Simulation summary

Within r2SCAN, Ca2MnTiO6 (space group P21/c) is found to have a formation energy from the elements of -3.04 eV/atom.

Within r²SCAN+D4, monoclinic GaGe2Si15Te2 (space group C2/m) is found to have a net magnetic moment μ of 0.00 Bohr magnetons per atom.